Formula  Space group  Functional  Result
Cl6 In1 Rb1 Zn1  P312  SevenNet-0 (machine-learned potential)  G_VRH 5.70 GPa; modulus of elasticity (Hill average) 15.16 GPa; elastic stiffness coefficient c11 33.29 GPa; elastic stiffness coefficient c12 16.50 GPa; elastic stiffness coefficient c13 9.80 GPa; elastic stiffness coefficient c33 13.86 GPa
Ni1 O3 Sr1  P63mc  PBEsol  elastic stiffness coefficient c33 206.8 GPa; elastic stiffness coefficient c44 2.79 GPa; polycrystalline Poisson's ratio ν (Hill average) 0.368